At the r2SCAN+rVV10 level, the reaction O-H* + RuO4 → O-RuO3(OH)* on Cu2O(100) with 5.6 bridging OH per nm² (a model of copper's native oxide) (1.43 nm² cell) (remark: this method missed its lab check on barriers; a lower path may exist; a structure isn't fully relaxed; an electron probably moves on adsorption; the path was followed in a higher electronic state) shows an activation barrier relative to the adsorbed state of 1.00 eV.
According to DFT (PBEsol), a (111) superlattice of perovskite SrTiO3 and LaScO3 (3 and 1 cation planes in turn, stress-free, space group P1, pseudocubic axes a ≤ b ≤ c) (remark: the same calculation in PBEsol on the r2SCAN+rVV10 structure missed its lab check) has an ε_∞,aa of 5.71, a b-axis optical permittivity of 5.76 and a high-frequency dielectric constant along c of 5.72.
According to r2SCAN meta-GGA, a Ga atom (neighbours O at 1.81, 1.83 and 1.90 Å; H at 1.59 Å; nearest metal Ga at 3.07 Å; 1.59 Å from the defect) at interstitial H (charge -1; as H on metal; nearest metals Ga at 1.6 Å, In at 2.2 Å, Ga at 3.0 Å, Zn at 3.0 Å and Ga at 3.3 Å) in non-crystalline In–Ga–Zn oxide with [In]:[Ga]:[Zn] = 2:3:1 (remark: not checked against measurements; a learned potential made the glass; usually not the lowest form at this charge; includes a lasting rearrangement of the glass; without the cell's charged background, about 0.2 eV higher per unit of positive charge; with the core hole its sign may differ) has a Ga 1s binding energy shift in the initial-state approximation, relative to the Ga mean in the pristine film of -0.10 eV and an initial-state ΔBE(Ga 1s) vs. the same atom without the defect of 0.07 eV.
According to ωB97M-V/SMD//B3LYP-D4, the first intermediate in the aqueous cleavage of the Si-O bond of SiF3-OSi(OH)3 (a cluster model of SiO2) by water (helped by ethylenediamine) (3 further explicit waters, etchant at 1 mol/L, associative path; at this point: adduct) has a Wiberg bond index of the Si–O bond to the leaving group of 0.73, a partial charge on the central Si from IAO population analysis of 2.04 e and a leaving O atom charge (IAO) of -1.03 e.
According to DFT (PBEsol), a 3-atom silver cluster adsorbed on θ-TaN(0001) whose next N sites are all filled by NH (unreacted with the surface) (remark: the same calculation in r2SCAN+rVV10 missed its lab check; an idealized termination) has an energy of the heaped or upright form less the flat-lying form of -0.61 eV.
At the HSE06-D3//r2SCAN+rVV10 level, AlCl3 adsorbed on AlN(0001), with NH2 on three in four of the top Al atoms and NH3 on the rest (coverage 1.00 per nm², intact) (remark: not checked against measurements; the slab has an unscreened polarization field) shows a ΔE_ads relative to ½ Al2Cl6(g) of -2.05 eV.
At the ωB97M-V/SMD//B3LYP-D4 with no outer waters level, aqueous [Ni(C2H3N)(H2O)5]²⁺ (octahedral, triplet, ligand bound by 1 N; ligand, in any protonation state: acetonitrile) shows an ε_HOMO of -11.415 eV, a lowest unoccupied molecular orbital (LUMO) energy (state may be diffuse) of 0.370 eV, a ΔG_solv (implicit solvent) of -836.1 kJ/mol and a μ (center-of-mass origin) of 4.41 D.
According to r2SCAN-D4//ωB97X-D3(BJ), the reactant complex of the gas-phase abstraction Ir(MeCp)(chd) + CH3 → Ir(cyclo[CH2CHCHCHCHCH])(MeCp) + CH4 (doublet; chd: 1,3-cyclohexadiene) (remark: not checked against measurements) has an enthalpy relative to the separated reactants at 298 K of -3.9 kJ/mol.
At the HSE06 hybrid DFT level, oxygen vacancy (V_O) in amorphous indium gallium zinc oxide with In:Ga:Zn = 1:1:2 (O environment 2In + 2Zn, 3-site mean) (remark: a learned potential made the glass; not checked against measurements; the RPA puts such levels lower in energy; some of its traps are shallow in r2SCAN, and may ionise in a larger cell) shows an E_c − E_t(+2/0), both charges kept at one site of 0.39 eV.
At the r2SCAN+rVV10//rev-vdW-DF2 level, the transfer of one bromine atom from adsorbed Mo(NH3)Br4 to the Mo/N-terminated β-Mo2N(001) surface to leave adsorbed Mo(NH3)Br3 (remark: the same calculation in rev-vdW-DF2 missed its lab check; may include the slab's own magnetism; further bonds break past the saddle) shows a forward activation barrier from the adsorbed reactant of 0.34 eV.
According to harmonic transition-state theory on optB88-vdW//rev-vdW-DF2, CH2C(ads) → CH2(ads) + C(ads) on Mo(111) (remark: the same calculation in rev-vdW-DF2 missed its lab check on barriers) has a log₁₀ of the forward rate constant k_f (s⁻¹) at 200 °C of 3.9, a log₁₀ of the forward rate constant k_f (s⁻¹) at 300 °C of 5.5, a log₁₀ of the forward rate constant k_f (s⁻¹) at 400 °C of 6.6 and a log10 of the reverse rate coefficient in s⁻¹ per surface site at 300 °C, for unit coverages of the reacting species of 7.0.
At the r2SCAN with HSE06 band edges level, interstitial B in rhombohedral YOF [R-3m] (remark: a lower state may be missing; an unsure finite-size correction; the host's gap may be too narrow) shows a transition level (3+/+) above E_v of 4.23 eV and a transition level (3+/+) below E_c of 2.41 eV.
At the r2SCAN + Landauer transport level, the (11-22)[1-100] STGB in hcp Re (remark: this method missed its lab check) shows a specific resistance of 0.853 fΩ m², a mean reflection coefficient for electrons of 51.1 % and a Landauer conductance divided by cross-sectional area of 0.5994 ×10¹⁵ S/m².
According to r2SCAN+rVV10, the reaction hexyne → C6H9* + H* (by C-H scission; hexyne = 3-hexyne) on bare C54-TiSi2(001) (1.57 nm² cell) (remark: this method missed its lab check on barriers; the adsorbed molecule has a nearly broken bond; the slab has a lower form) has an activation barrier relative to the adsorbed state of 0.68 eV.
At the PBEsol (partly with r2SCAN force constants) + T-matrix and Boltzmann transport level, Sn(C) in 4H-SiC (4H phase, 1×10²⁰ cm⁻³ defects on C h sites, charge state +1, 1 unpaired spin each, without free-carrier scattering, orientationally averaged) (remark: the same calculation in r2SCAN missed its lab check on dopants that give free carriers; the defect's scattering is probably a little low; leaves out scattering by the defect's spin or reorientation; rough, as its electronic state depends on the k-points; sensitive to a small gap between the defect's levels) shows a κ_L at 200 K of 164 W/(m K), a κ_L at 400 K of 92.6 W/(m K) and a κ_L at 600 K of 68.8 W/(m K).
At the ωB97M-V//ωB97X-D3(BJ) level, gaseous GeF3(NCMe) (name: (acetonitrile)trifluorogermanium) (remark: not checked against measurements) shows an adiabatic EA with the anion optimized to a complex of weakly interacting fragments of 4.12 eV.
According to LAK on r2SCAN geometries, an O atom (bonded to 3 In and 1 Zn; 3.63 Å from the defect) at an O vacancy holding one H (charge -1; as H on metal; the missing O was bonded to 2 In and 2 Ga; nearest metals In at 1.5 Å, Zn at 1.7 Å, In at 2.3 Å, Ga at 2.8 Å and Ga at 3.7 Å) in non-crystalline In–Ga–Zn oxide with [In]:[Ga]:[Zn] = 4:2:3 (remark: such values missed their lab check; a learned potential made the glass; metals trap two of the electrons, and in HSE06 such forms are almost never as stable as charge +1) has a nuclear quadrupole coupling constant C_Q of ¹⁷O of 2.21 MHz.
At the rev-vdW-DF2 level, solid Cu3(C5H4F3N2)3 (C5H4F3N2 has SMILES Cc1cc(C(F)(F)F)n[n-]1) (molecular crystal, space group Cc, 2 formula units per primitive cell) shows a dens. of 2.128 g/cc and a lattice constant along the unique axis of 22.249 angstrom.
According to ωB97M-V/SMD//B3LYP-D4 with no outer waters, the aqueous conversion of [TiO(C2H5NO2)(H2O)4]²⁺ (distorted octahedral, singlet, ligand bound by 1 carboxyl O, protonated at amine N) to [Ti(C2H5NO2)(OH)2(H2O)3]²⁺ (octahedral, singlet, ligand bound by 1 carboxyl O, protonated at amine N) (balanced by liquid water; ligand, in any protonation state: glycinate) (remark: not checked against measurements) has a standard Gibbs energy difference (products − reactants) at 25 °C of -5.2 kJ/mol.
At the PBE0-D3(BJ)//ωB97X-D3(BJ) level, the gas-phase dissociative ionization e⁻ + GaMeEt → GaMe⁺ + C2H5 + 2 e⁻ (remark: not checked against measurements) shows a thermochemical threshold at 0 K of 8.95 eV.
At the r2SCAN+rVV10 level, polar Pca2₁ Hf0.5Zr0.5O2 containing Sr on 6.25% of cation sites together with compensating O-site vacancies on 3.12% of O sites (fully relaxed, one Hf15Zr15Sr2O62 SQS, uniform shift-across (SA) switching path through Pbcm, O passing through the cation planes) (remark: not checked against measurements) shows an energy barrier to polarisation reversal, ΔE_b of 130.5 meV per formula unit, a relative energy of the reversed state (initial state = 0, dopants not redistributed) of 0.6 meV per formula unit and a P_s along c (ΔP/2) of 62.4 μC/cm2.
At the r2SCAN-D4//ωB97X-D3(BJ) level, the electron-induced fragmentation of gas-phase IF into F⁺, a neutral iodine atom and 2 outgoing electrons (remark: not checked against measurements) shows a thermochemical threshold at 0 K of 20.22 eV.
At the r2SCAN meta-GGA level, Bi solute atom at an N lattice site, coherent TB on (111), in cubic BN [F-43m, no. 216] (rotational twin, defect charge q = 0) (remark: not checked against measurements) shows a ΔE_seg (site adjacent to the fault plane, nearest position, negative = segregation favored) of -0.422 eV and a change in fault energy per 1% of sites, estimated for a dilute random solid solution of -5.0 mJ/m².
According to optB88-vdW//rev-vdW-DF2, the Langmuir–Hinshelwood step cyclo[C(CHCH3)CHCHCHCH](a) + O(a) → cyclo[C(CHCH2)CHCHCHCH](a) + OH(a) over Ni(111) (remark: not checked against measurements) has a reaction energy with each species adsorbed separately of 0.13 eV.